RPBE on rescaled r2SCAN geometries run on Pt2Si [I4/mmm, No. 139], free-standing (001) slab, 0.7 nm thick,, 5 atomic layers, Si-terminated on both sides, T = 300 K, transport along [010] (remark: not checked against measurements) finished: width-normalised Sharvin conductance G_Sh/W = 5.68 G₀/nm, ballistic conductance per unit cross-sectional area = 0.626 ×10¹⁵ S/m², (G_bal/A)/(G_bal/A)_bulk = 1.28, ratio of electrical conductivity to that of the bulk for a common constant relaxation time = 0.790